Simulation summary

With LAK on r2SCAN geometries, we obtain for an In atom (neighbours O at 2.05, 2.06, 2.12, 2.16 and 2.20 Å; nearest metal Zn at 3.10 Å; 5.12 Å from the defect) at an O vacancy (charge +1; the missing O was bonded to 1 Ga and 2 Zn; nearest metals Ga at 1.5 Å, Zn at 1.8 Å, Zn at 2.1 Å, Zn at 3.4 Å and Ga at 3.6 Å) in low-density a-InGaZnO4 model with ρ = 5.24 g·cm⁻³ (remark: not checked against measurements; a learned potential made the glass; the isotropic part lacks core polarization; this form is never the stable one in HSE06) an A_iso(¹¹⁵In) of 81.0 MHz, a smallest-magnitude principal value of the ¹¹⁵In hyperfine tensor of 78.0 MHz, a principal value of A(¹¹⁵In) with the second-largest magnitude of 79.0 MHz and a ¹¹⁵In hyperfine coupling tensor principal component (largest in magnitude) of 86.0 MHz.